one Fe atom adsorbed on Si(111) with each topmost Si atom capped by a single H was studied in HSE06+D3(BJ)//r2SCAN+rVV10 (remark: the same calculation in r2SCAN+rVV10 missed its lab check on metal adatoms; the adatom is metastable, as it's lower once it enters or rearranges the surface; it lies within the top layers, so is no ordinary adatom), where its adsorption energy relative to the free atom (negative = bound) equals -1.408 eV.
Within ωB97X-D3(BJ), the gas-phase silylation MoBr4 + SiH4 → Mo(SiH3)Br3 + HBr is found to have a Mo-Si bond length in the first product (bond formed by the reaction) of 2.46 angstrom, a Mo-Si Mayer BO (bond formed, product 1) of 1.04, a first product's Hirshfeld charge on molybdenum of 0.41 e, a r(H–Br) for the bond formed in the second product of 1.42 angstrom and a H-Br Mayer BO (bond formed, product 2) of 0.99.
Pt at the Ga position in α-GaN (neutral charge state, spin moment 3 μB, defect density 1×10²⁰ cm⁻³) was studied in PBEsol (partly with r2SCAN force constants) + T-matrix and Boltzmann transport (remark: the same calculation in r2SCAN missed its lab check; leaves out scattering by the defect's spin or reorientation), where its average phonon-defect relaxation rate 1/τ at 1 THz, mass mismatch only equals 0.18 ns⁻¹, its average phonon-defect relaxation rate 1/τ at 1.5 THz, mass mismatch only equals 1.2 ns⁻¹, its average phonon-defect relaxation rate 1/τ at 2 THz, mass mismatch only equals 5.7 ns⁻¹, its average phonon-defect relaxation rate 1/τ at 3 THz, mass mismatch only equals 120 ns⁻¹, its average phonon-defect relaxation rate 1/τ at 4 THz, mass mismatch only equals 60 ns⁻¹ and its average phonon-defect relaxation rate 1/τ at 6 THz, mass mismatch only equals 32 ns⁻¹.
Be at the Ge position in zincblende Ge0.5Si0.5 (ordered model, q = -2, n_def = 1×10²⁰ cm⁻³, without phonon-carrier scattering) was studied in r2SCAN + T-matrix and Boltzmann transport (remark: this method missed its lab check on dopants that give free carriers; the real, disordered material conducts heat much less well), where its mode-averaged phonon-defect scattering rate at 0.5 THz with only the interatomic force constants (IFCs) perturbed equals 0.0031 ns⁻¹, its mode-averaged phonon-defect scattering rate at 1 THz with only the interatomic force constants (IFCs) perturbed equals 0.049 ns⁻¹, its mode-averaged phonon-defect scattering rate at 1.5 THz with only the interatomic force constants (IFCs) perturbed equals 0.26 ns⁻¹, its mode-averaged phonon-defect scattering rate at 2 THz with only the interatomic force constants (IFCs) perturbed equals 1.0 ns⁻¹, its mode-averaged phonon-defect scattering rate at 3 THz with only the interatomic force constants (IFCs) perturbed equals 9.9 ns⁻¹ and its mode-averaged phonon-defect scattering rate at 4 THz with only the interatomic force constants (IFCs) perturbed equals 10 ns⁻¹.
Within r2SCAN, an O atom (bonded to 3 In and 1 Zn; 2.63 Å from the defect) at an O vacancy holding one H (charge -1; as H on metal; the missing O was bonded to 1 In, 1 Ga and 2 Zn; nearest metals Zn at 1.9 Å, Ga at 1.9 Å, In at 2.2 Å, Zn at 2.3 Å and Zn at 3.4 Å) in amorphous indium gallium zinc oxide with an atomic ratio of In:Ga:Zn = 5:1:6 (remark: not checked against measurements; a learned potential made the glass; it may ionize in a larger cell; metals trap two of the electrons, and in HSE06 such forms are almost never as stable as charge +1; without the cell's charged background, about 0.2 eV higher per unit of positive charge; with the core hole its sign may differ) is found to have an O 1s binding energy shift in the initial-state approximation, relative to the O mean in the pristine film of 0.01 eV and an initial-state O 1s core-level shift (CLS) from the same atom's binding energy in the pristine structure of -0.12 eV.
Within PBEsol on r2SCAN+rVV10 geometries, a proton bound to O at the 180° domain wall on (100) in tetragonal BaTiO3 (a, b lattice-matched to SrTiO3, defect charge +1 e, position (0.5, 0, 0.5) in fractions of the non-polar parent unit cell, 1 defect/65 Å² of domain wall, wall constrained to stay flat while moving) (remark: not checked against measurements) is found to have an energy barrier for moving the defect-free domain wall over the same wall area of 0.307 eV.
interstitial H near the interface of Hf0.5Zr0.5O2/SiO2 on Si(001) (1.5 Å into the amorphous Hf0.5Zr0.5O2 from interface 3, the second interface of SiO2 with Hf0.5Zr0.5O2, bonded to 1 O at charge +1, bonded to 1 Hf at charge -1) was studied in HSE06 (remark: one site in one model; one charge is only metastable; this method missed its lab check), where its 0/-1 CTL with respect to the VBM of Si equals -0.61 eV, its depth of the (0/-1) transition level below the Si conduction band edge equals 1.74 eV, its 0/-1 CTL referenced to the VBM of amorphous Hf0.5Zr0.5O2 equals 2.65 eV, its separation between the amorphous Hf0.5Zr0.5O2 conduction-band edge and the 0/-1 trap level, EC − Et equals 2.66 eV, its 0/-1 CTL referenced to the VBM of amorphous SiO2 equals 3.25 eV and its separation between the amorphous SiO2 conduction-band edge and the 0/-1 trap level, EC − Et equals 4.23 eV.
Within r2SCAN ΔSCF on r2SCAN+rVV10 geometries, a C atom (in C10H10Ru; bonded to H, 2 C and Ru; one of 8 alike) of reacted RuCp2 (rearranged) on bare NiSi (010) substrate (Pnma axes, b < a, c) (areal coverage of 0.89 per square nanometer) (remark: not checked against measurements; the thin slab distorts; the surface is metastable, as it has a lower form; other products may be lower) is found to have a binding-energy shift ΔEB of the C 1s level from that of C bound to H, 2 C and Ru in gaseous Cp2Ru after addition of the adsorbate-free surface's work function φ of 0.05 eV, an initial-state part of the C 1s shift (relative to C bonded to H, 2 C and Ru in gaseous RuCp2, after adding the adsorbate-free surface's work function) of 2.06 eV and a final-state (screening) part of the C 1s shift (relative to C bonded to H, 2 C and Ru in gaseous RuCp2, after adding the adsorbate-free surface's work function) of -2.01 eV.
Within r2SCAN+rVV10, a wurtzite-type Al0.67Sc0.33N(0001) capacitor with Ti-terminated TiN(111) electrodes at zero bias (8 cation planes thick, ordered alloy with zigzag chains of the rarer cation, rock-salt TiN strained to fit the film, abrupt single-domain model, with 1 N added for each outermost cation at its top interface, polarized away from the top interface) (remark: not checked against measurements; the electrode is strained by up to 5.6%; an electrode reconstructed) is found to have a zero-field out-of-plane polarisation of the structure at the film centre, referenced to the layered hexagonal structure of 104.1 μC cm⁻², an electric displacement at the centre of the film of 102.9 μC cm⁻² and an out-of-plane strain at the film center relative to bulk with the same in-plane lattice parameters of -0.2 %.
Within B2GP-PLYP-D3(BJ)//ωB97X-D3(BJ), the gas-phase reaction e + BeCl → Be⁺ + Cl + 2e (remark: not checked against measurements) is found to have a thermochemical threshold at 0 K of 12.96 eV.
CNH(a) → CN(a) + H(a) on the Ni(111) facet was studied in rev-vdW-DF2, where its r(N···H) of the scissile bond in the transition structure equals 1.38 angstrom, its TS imaginary mode frequency with a frozen slab (absolute value) equals 1204 cm^-1, its net charge on the adsorbate at the saddle point (Bader partitioning) equals -0.55 e and its ZPE(TS) − ZPE(reactant state) equals -0.16 eV.
Within r2SCAN-D4//PBE0-D3(BJ), the gas-phase reaction ReCp(CO)2(SMe2) → ReCp(CO)2 + Me2S (remark: not checked against measurements) is found to have a bond dissociation energy at 298 K (as an enthalpy) of 208.6 kJ mol⁻¹.
A Ga atom (neighbours O at 1.81, 1.88, 1.88 and 1.91 Å; nearest metal Ga at 3.08 Å; 4.9 Å from the defect) at an O vacancy (charge +1; the missing O was bonded to 3 Ga; nearest metals Ga at 1.7 Å, Ga at 1.9 Å, Ga at 2.6 Å, Zn at 3.4 Å and Ga at 3.4 Å) in amorphous indium gallium zinc oxide with an atomic ratio of In:Ga:Zn = 1:4:1 was studied in HSE06 on r2SCAN geometries (remark: a learned potential made the glass; this form is never the stable one in HSE06), where its integrated s spin density within the atom's PAW sphere equals 0.001 electrons, its atomic p spin population (PAW sphere) equals 0.001 electrons and its d contribution to the atomic spin moment inside the PAW sphere equals 0.001 electrons.
an N dangling bond (backed by three Si) near the interface of Si3N4 on Si(111) (5.1 Å into the amorphous Si3N4 from interface 1) was studied in TASK (remark: one site in one model; shallow levels aren't counted), where its stable charge q for EV ≤ EF ≤ EC of Si equals -1 e.
Within RPBE//rev-vdW-DF2, Ta(NH)F2 adsorbed on N-terminated ε-TaN(10-11) (remark: the same calculation in rev-vdW-DF2 missed its lab check) is found to have a formation energy relative to Ta(s), HF(g), NH3(g) and H2(g) of -4.48 eV.
a free-standing (111) film of 5 cation layers cut from polar orthorhombic (Pca21) ZrO2 (polar axis c, with 1 H2O taken up on each face per 46 Å² cell) was studied in PBEsol on r2SCAN+rVV10 geometries (remark: the same calculation in r2SCAN+rVV10 missed its lab check; includes the effect of the field from its faces' net charge; it may have no barrier to the lower form; only metastable), where its average adsorption energy E_ads per H2O molecule, referenced to the clean slab (negative if favourable) equals -1.525 eV.
The reaction SiMe3(NEt2) → SiMe3* + NEt2* (SiMe3(NEt2) = (diethylamino)trimethylsilane) on amorphous HfO2 surface bearing 6.7 OH groups per nm² (cell footprint 1.19 nm², gas pressure set to 10 Pa) was studied in transition-state theory on r2SCAN+rVV10 (remark: this method missed its lab check on sticking probabilities; one patch of a glass that a learned potential made; with estimated vibrations), where its lg(A/s⁻¹) for the forward reaction of the adsorbed reactant, T = 250 °C equals 11.0 and its log10 of the forward rate constant from the adsorbed state (s⁻¹) at 250 °C equals -4.7.
Within LDA, wurtzite GaN with Y on 33.3% of the cation sites ((0001) film at +2% biaxial strain, one quasi-random Ga32Y16N48 cell) (remark: not checked against measurements) is found to have a unit-cell parameter a of 3.434 angstrom and a lattice parameter c of 5.128 angstrom.
e + GeF3 → F + GeF2+ + 2e (dissociative ionization, gas phase) was studied in r2SCAN-D4//ωB97X-D3(BJ) (remark: not checked against measurements), where its thermochemical threshold at 0 K equals 14.42 eV.
the gas-phase dissociative ionization e⁻ + GaMe3(AsH3) → GaMe2(AsH3) + CH3⁺ + 2 e⁻ was studied in PBE0-D3(BJ)//ωB97X-D3(BJ) (remark: not checked against measurements), where its thermochemical threshold at 0 K equals 13.12 eV.
the gas-phase oxygen transfer Rh(acac) + N2O → RhO(acac) + N2 (acac: acetylacetonate) was studied in r2SCAN-D4//ωB97X-D3(BJ) (remark: the same calculation in ωB97M-V missed its lab check on transition metals' reaction enthalpies; a ground state's spin is unsure), where its ΔrH(298 K) equals -243.9 kJ mol⁻¹.
the surface step Mo(OH)* + H* → Mo* + H2O* on the Mo(110) surface was studied in RPBE//rev-vdW-DF2 (remark: the saddle is only one stage's, and another may be higher; DFT didn't follow the whole path), where its ETS − EIS, with the reactants adsorbed separately as the initial state equals 1.40 eV.
Ti at the La position in hexagonal La2O3 (P-3m1, No. 164) was studied in r2SCAN with HSE06 band edges (remark: this method missed its lab check on levels), where its zero-phonon energy for hole capture at a centre of charge 0 equals 4.24 eV, its relaxation energy for hole capture in charge state 0 equals 1.25 eV, its avg. phonon energy (h⁺ capture at q = 0) equals 67 meV, its S (Huang–Rhys, lower bound) for h⁺ capture at q = 0 equals 18.7, its classical barrier ΔEb for non-radiative hole capture in the 0 charge state equals 1.78 eV and its spectral width of the emission at T = 300 K (h⁺ capture, initial q = 0) equals 0.74 eV.
A Zn atom (bonded to 4 O at 1.89 to 2.02 Å) in amorphous indium gallium zinc oxide with an atomic ratio of In:Ga:Zn = 2:2:1 (pristine, quenched model 3) was studied in LAK on r2SCAN geometries (remark: such values missed their lab check; a learned potential made the glass), where its ⁶⁷Zn quadrupolar coupling constant C_Q equals -25.4 MHz.
Mo in an interstitial position in HfO4Si (I4_1/amd, No. 141) (Δμi = 0 for all elements, relative to the elemental phases) was studied in rev-vdW-DF2 with HSE06 band edges (remark: a lower state may be missing; not checked against measurements), where its defect formation energy with EF halfway between the VBM and CBM equals 6.28 eV and its equilibrium charge state for a mid-gap Fermi level equals 2 e.
Within DD-PBE0, F occupying the oxygen site in underdense a-InGaZnO4 (ρ = 5.24 g cm⁻³) (first shell of the O site before the defect is introduced: Ga at 1.87 Å, In at 2.11 and 2.15 Å) (remark: a learned potential made the glass; not checked against measurements; one site in one model) is found to have an energy of the oxygen vacancy filling reaction with half a molecule of F2 (defect charge 0 unfilled and +1 filled, Fermi level at the conduction band minimum, negative if favoured) of -3.35 eV and an energy of the oxygen vacancy filling reaction with half a molecule of F2 (defect charge +2 unfilled and +1 filled, Fermi level at the conduction band minimum, negative if favoured) of -5.03 eV.
Within r2SCAN+rVV10, wurtzite ZnO with Mg on 16.7% of the cation sites ((0001) film at +2% biaxial strain, one quasi-random Zn40Mg8O48 cell, uniform polarization reversal through the layered hexagonal structure) is found to have a Psp (half the switching charge along c) of 75.0 μC cm⁻², a mean anion displacement relative to the cations of 1.084 angstrom and a path-averaged Z* per anion of -2.05 e.
Within PBEsol, polar orthorhombic (Pca21) Hf0.5Zr0.5O2 with Yb on 6.25% of the cation sites and compensating vacancies on 1.56% of the O sites (stress-free, one quasi-random Hf15Zr15Yb2O63 cell, single domain, axis 1 the long one and 3 along the polarization as counted from fluorite) (remark: not checked against measurements) is found to have a piezoelectric constant e33 of -1.28 C m⁻², a piezoelectric constant e31 of -1.21 C m⁻², a piezoelectric constant e32 of -1.45 C m⁻², a piezoelectric constant e15 of -0.18 C m⁻² and a piezoelectric constant e24 of 0.70 C m⁻².
Within r2SCAN, Fe on In's site with added H near the interface of amorphous Al2O3 on bixbyite In2O3(001) (3.7 Å into the bixbyite In2O3 from interface 1) (remark: one site in one model; not checked against measurements) is found to have a ΔE_rxn of passivation at EF = (Ec + Ev)/2 of bixbyite In2O3 (reference: H2 molecules, negative = exothermic) of -1.21 eV.
the Cu(100) surface carrying 1.0 adsorbed iodine atoms per nm², with no termination before adsorption (cell area 1.01 nm²) was studied in r2SCAN+rVV10 (remark: this method missed its lab check on level shifts), where its electron work function equals 4.54 eV and its work function shift with respect to the unmodified surface equals -0.06 eV.
TaF2* → TaF* + F* on the Si-terminated TaSi2(10-12) surface was studied in RPBE//rev-vdW-DF2, where its ETS − EIS, with the adsorbed reactant as initial state equals 0.21 eV.
the gas-phase dissociative ionization e⁻ + GeMe3(SiH3) → GeMe2(SiH3)⁺ + CH3 + 2 e⁻ was studied in ωB97M-V//ωB97X-D3(BJ) (remark: not checked against measurements), where its thermochemical threshold at 0 K equals 9.74 eV.